DFT results

r²SCAN ΔSCF on HSE06 geometries predicts that an N atom (bonded to 2 Si at 1.63 to 1.64 Å with an angle of 153°; 0.0 Å from the defect's centre; 4.5 Å into the amorphous Si2N2O from the interface) at an N dangling bond (backed by two Si) (charge -1; 4.5 Å into the amorphous Si2N2O from the interface) in a stack of Si2N2O on Si(001) (remark: atoms' shifts narrowly missed their lab check; one small model of the interface) has a core-level N 1s binding-energy shift (relative to the mean line inside the amorphous Si2N2O without the defect) of -2.65 eV.
r²SCAN ΔSCF gives a vacancy of N next to interstitial H in BN (F-43m) (charge 0, atom: N with 4 B at 1.52 to 1.56 Å, 2.1 Å from the defect) (remark: such values missed their lab check) a core-level N 1s binding-energy shift (relative to the perfect crystal) of -0.26 eV, an initial-state part of the N 1s shift (relative to the perfect crystal) of -0.30 eV and a final-state (screening) part of the N 1s shift (relative to the perfect crystal) of 0.04 eV.
r²SCAN ΔSCF on r²SCAN+rVV10 geometries gives an N atom (in C6H16NSi; bonded to 2 C and Si) of reacted SiH3(NiPr2) (split into C6H16NSi (on Cu) and H (on Cu)) on bare Cu(111) (coverage 1.14 per nm²) (remark: not checked against measurements; other products may be lower) a core-level N 1s binding-energy shift (relative to N bonded to 2 C and Si in gaseous SiH3(NiPr2), after adding the adsorbate-free surface's work function) of -0.93 eV, an initial-state part of the N 1s shift (relative to N bonded to 2 C and Si in gaseous SiH3(NiPr2), after adding the adsorbate-free surface's work function) of 1.39 eV and a final-state (screening) part of the N 1s shift (relative to N bonded to 2 C and Si in gaseous SiH3(NiPr2), after adding the adsorbate-free surface's work function) of -2.32 eV.
PBEsol ΔSCF on r²SCAN+rVV10 geometries gives an N atom (bonded to 2 C and Si; accepting an H bond from O) of intact adsorbed SiH3(NiPr2) on hydroxylated monoclinic HfO2(-111), with 2.3 terminal OH and 2.3 bridging OH per nm² (coverage 0.76 per nm²) (remark: not checked against measurements) a core-level N 1s binding-energy shift (relative to N bonded to 2 C and Si in gaseous SiH3(NiPr2)) of -0.67 eV.
PBEsol ΔSCF on r²SCAN+rVV10 geometries predicts that an N atom (in C6H16NSi; bonded to 2 C and Si) of reacted SiH3(NiPr2) (split into C6H16NSi (on Mo) and H (on Mo)) on bare Mo(110) (coverage 0.89 per nm²) (remark: not checked against measurements; other products may be lower) has a core-level N 1s binding-energy shift (relative to N bonded to 2 C and Si in gaseous SiH3(NiPr2), after adding the adsorbate-free surface's work function) of -0.95 eV.
HSE06 ΔSCF on r²SCAN+rVV10 geometries gives an N atom (in C6H18HfN3; bonded to 2 C and Hf, and to Ga of the surface) of the adsorbed product of the step Hf(NMe2)4 → Hf(NMe2)3* + NMe2* on bare, unpassivated (110) GaAs (areal coverage of 0.74 per square nanometer) (remark: not checked against measurements; the product may have lower forms) a core-level N 1s binding-energy shift (relative to N bonded to 2 C and Hf in gaseous Hf(NMe2)4) of 0.92 eV.
r²SCAN ΔSCF predicts that the point defect Nᵢ in alpha-quartz O₂Si (P3₂21, no. 154) (charge -1, atom: N with 1 O at 1.46 Å and 2 Si at 1.70 Å, part of the defect) (remark: such values missed their lab check) has a core-level N 1s binding-energy shift (relative to N on O's site at charge -1) of 3.48 eV, an initial-state part of the N 1s shift (relative to N on O's site at charge -1) of 3.41 eV and a final-state (screening) part of the N 1s shift (relative to N on O's site at charge -1) of 0.07 eV.
r²SCAN ΔSCF on r²SCAN+rVV10 geometries predicts that an N atom (bonded to 2 Ni and 3 Al of the surface) of reacted NF3 (split into N (on Al and Ni) and 3 × F (on Al)) on bare NiAl(110) (coverage 1.08 per nm²) (remark: not checked against measurements; other products may be lower) has a core-level N 1s binding-energy shift (relative to N bonded to 3 F in gaseous NF3, after adding the adsorbate-free surface's work function) of -12.87 eV, an initial-state part of the N 1s shift (relative to N bonded to 3 F in gaseous NF3, after adding the adsorbate-free surface's work function) of -7.47 eV and a final-state (screening) part of the N 1s shift (relative to N bonded to 3 F in gaseous NF3, after adding the adsorbate-free surface's work function) of -5.40 eV.
r²SCAN ΔSCF predicts that O on N's site next to a vacancy of Al in wurtzite AlN (P63mc) (charge -2, atom: N with 3 Al at 1.78 to 1.80 Å, 2.1 Å from the defect) (remark: such values missed their lab check) has a core-level N 1s binding-energy shift (relative to the perfect crystal) of -2.62 eV, an initial-state part of the N 1s shift (relative to the perfect crystal) of -2.53 eV and a final-state (screening) part of the N 1s shift (relative to the perfect crystal) of -0.09 eV.
PBEsol ΔSCF on HSE06 geometries predicts that an N atom (bonded to 1 H at 1.02 Å and 3 Si at 1.79 to 1.90 Å; 3.5 Å from the defect's centre; 3.2 Å into the amorphous Si3N4 from the interface at the metal face (0001) of Al0.25Ga0.75N) at an N vacancy (charge -1; 3.4 Å into the amorphous Si3N4 from the interface at the metal face (0001) of Al0.25Ga0.75N) in a stack of slab of Al₀.₂₅Ga₀.₇₅N with Si₃N₄-covered polar faces (remark: atoms' shifts narrowly missed their lab check; one small model of the interface) has a core-level N 1s binding-energy shift (relative to the same atom without the defect) of 1.60 eV, an initial-state part of the N 1s shift (relative to the same atom without the defect) of 1.78 eV and a final-state (screening) part of the N 1s shift (relative to the same atom without the defect) of -0.18 eV.
PBEsol ΔSCF on HSE06 geometries gives an N atom (bonded to 1 H at 1.01 Å and 2 Si at 1.69 to 1.70 Å; 4.4 Å into the amorphous Si3N4 from the interface) in a stack of Si₃N₄ on (001)-oriented Si (remark: atoms' shifts narrowly missed their lab check; one small model of the interface) a core-level N 1s binding-energy shift (relative to the mean line inside the amorphous Si3N4) of 0.16 eV, an initial-state part of the N 1s shift (relative to the mean line inside the amorphous Si3N4) of -0.27 eV and a final-state (screening) part of the N 1s shift (relative to the mean line inside the amorphous Si3N4) of 0.43 eV.
RPBE ΔSCF on r²SCAN+rVV10 geometries gives an N atom (bonded to 2 C and Hf, and to Ru of the surface; one of 2 alike) of intact adsorbed Hf(NMe2)4 on Ru(0001) surface with a 1/4 ML p(2×2) oxygen adlayer in hcp hollow sites (areal coverage of 0.99 per square nanometer) (remark: not checked against measurements) a core-level N 1s binding-energy shift (relative to N bonded to 2 C and Hf in gaseous Hf(NMe2)4, after adding the adsorbate-free surface's work function) of -0.22 eV.